At the r2SCAN level, Au<sub>4</sub>Mg<sub>7</sub>Ca<sub>3</sub> (space group C2/m) shows a ⟨q<sub>Bader</sub>⟩(Ca) of 1.38 e, a ⟨q<sub>Bader</sub>⟩(Mg) of 1.20 e and a ⟨q<sub>Bader</sub>⟩(Au) of -3.13 e.